{"formula": "alpha-Al2O3", "sg": "R-3c", "case": "Ge on Al's site next to a vacancy of O, charge 0, spin 1/2, about C1 symmetry, nucleus: O with 3 Al at 1.82 to 1.93 Å and 1 Ge at 2.05 Å, 2.05 Å from the atom with the most spin", "xc": "r2SCAN on HSE06 geometries", "¹⁷O quadrupole coupling constant [MHz]": 2.00, "atomic spin population (Voronoi partitioning) [electrons]": 0.074}